| Compound | Symmetry | System | Functional | Remark | Result | measured |
|---|---|---|---|---|---|---|
| TaCo2In | Fm-3m | - | PBEsol | - | density of states within about 0.2 eV of the Fermi level 0.410 states/eV per atom; mean Fermi velocity 2.953 10⁵ m/s; spin polarisation near the Fermi level 17.53 %; shear modulus (Hill average) 91.50 GPa; Young's modulus (Hill average) 238.8 GPa; elastic constant C11 288.9 GPa | - |
| MoAu6Zn | P4/mmm | - | HSE06 | - | calculated band gap 0.00 eV | - |
| HgZnS₂ | Pna2₁ | +2% (001) biaxial strain | PET-MAD-S 1.6 (machine-learned potential) | - | volume 23.2 Å³/atom | - |
| In₇PAs₆ | R3m | [112̄0] axis strained uniaxially by -1% | PBEsol | - | energy relative to the unstrained cell 0.642 meV/atom; uniaxial stress, positive in tension -0.750 GPa | - |
| Mg₃GaN | Pm3̄m | - | HSE06 | - | calculated band gap 0.00 eV | - |
| KNaCdTe₂ | I4̄m2 | - | HSE12 | - | calculated smallest direct gap 2.000 eV | - |
| LaZnAl₂Ge | Fmm2 | - | HISS | - | calculated band gap 0.00 eV | - |
| LiFeF₆ | P312 | - | PBEsol | - | shear modulus (Hill average) 14.72 GPa; Young's modulus (Hill average) 37.57 GPa; elastic constant C11 48.19 GPa; elastic constant C12 16.96 GPa; elastic constant C13 14.02 GPa; elastic constant C33 66.79 GPa | - |
| P₂Se | P2₁/m | - | PET-OMat-S+D3(BJ) (machine-learned potential) | - | lowest optical phonon at the zone centre (negative if imaginary) 77.85 cm⁻¹ | - |
| W₃Rh₅ | Amm2 | - | PET-OMat-S (machine-learned potential) | - | bulk modulus 272 GPa | - |
| SnSi₅ | P3m1 | -1.5% (0001) biaxial strain | B3PW91 | - | calculated band gap 0.88 eV | - |
| ZnCd₂HgSe₄ | Cm | - | PET-MAD-S 1.6 (machine-learned potential) | - | volume 27.4 Å³/atom | - |
| La₂SeF₂Cl₂ | R3̄m | [11̄00] axis strained uniaxially by -2.4% | HSE06+D3(BJ) | - | lowest optical phonon at the zone centre (negative if imaginary) 58.52 cm⁻¹ | - |
| InGa₂Al₂P₅ | Imm2 | - | GFN1-xTB (tight binding) | - | elastic Debye temperature 381.7 K | - |
| KRbSrCd₂S₄ | Cm | - | PBEsol | - | electron effective mass 0.27 m_e | - |
| Pd2CuSn2 | P-3m1 | - | WC | - | volume 18.4 Å³/atom | - |
| InAlB₂As₄ | Pmm2 | cell parameters taken from InAlB₂P₄ | HSE06 | - | calculated band gap 0.69 eV | - |
| TlCdPCl₆ | P312 | - | LDA | - | formation energy -0.94 eV/atom | - |
| CaPt₂Zn₃ | P6/mmm | - | r2SCAN | - | volume 17.3 Å³/atom | - |
| Ag₂PbGeS₂Se₂ | C2 | - | HSE06 | - | calculated band gap 2.09 eV | - |
| FeSi | Pm-3m | +2% biaxial strain in the (110) plane, other dimensions held | TPSS | doubtful | mean Fermi velocity 1.655 10⁵ m/s | - |
| Cs₃Au₂Cl | Immm | - | LDA | - | calculated band gap 2.20 eV | - |
| kesterite-type copper zinc tin selenide | - | [001] axis strained uniaxially by -2% | HSE06 | - | calculated smallest direct gap 0.749 eV | unstrained Cu2ZnSnSe4 (kesterite, I-4): band gap 1.0 eV (approximate value) |
| Ti₂Ni₂GeSi | P4mm | - | PBEsol | doubtful | resistivity from phonons at 300 K (in the basal plane) 35.47 μΩ cm; resistivity from phonons at 300 K (along c) 42.87 μΩ cm; electron-phonon coupling constant λ 0.149; electrons' mean free path at 300 K 8.686 nm | - |
| V2CrCo6Al3 | Immm | - | PBEsol | - | energy of mixing from CrCo2Al and VCo2Al in the Fm-3m structure -9.233 meV/atom; Poisson's ratio (Hill average) 0.285; longitudinal speed of sound in a polycrystal 7.097 km/s; transverse speed of sound in a polycrystal 3.892 km/s; elastic Debye temperature 573.8 K | - |
| Pb2SiGe3 | Cm | on the lattice of Sn2SiGe3 | HSE06 | - | density of states within about 0.2 eV of the Fermi level 0.020 states/eV per atom | - |
| Cd2Gd2NiPtGe4 | C222 | - | SevenNet-l3i5 (machine-learned potential) | - | volume 19.7 Å³/atom | - |
| In2SbGaAlAs5 | Cm | +4.5% uniaxial strain along [001], other dimensions held | r2SCAN | - | mean distance to the nearest neighbour 2.550 Å; shortest distance from Al to its first shell of neighbours 2.467 Å; longest distance from Al to its first shell of neighbours 2.548 Å | - |
| KNa2BiBr6 | R3 | +1.6% biaxial strain in the (0001) plane, other dimensions held | r2SCAN | - | lowest optical phonon at the zone centre (negative if imaginary) 43.85 cm⁻¹ | - |
| CdHfN₂ | I4₁/amd | - | SG4 | - | lowest optical phonon at the zone centre (negative if imaginary) -43.79 cm⁻¹ | - |
| SrCaBiBr | R3m | - | PBEsol | - | formation energy -1.37 eV/atom | - |
| La₂TiNbGe₂ | P4̄m2 | cell parameters taken from Y₂TiNbGe₂ | r2SCAN | - | mean distance to the nearest neighbour 2.794 Å; mean distance from the La site to its 9 nearest neighbours 3.256 Å | - |